compound & space group & theory & result \\
\hline
rhombohedral In$_{3}$GaN$_{3}$Sb & R3m & r2SCAN+SOC & volume 18.4 Å³/atom \\
Au3Cu2Sn & R32 & r2SCAN & resistivity times mean free path, ρλ (along c) 10.87 10⁻¹⁶ Ω m² \\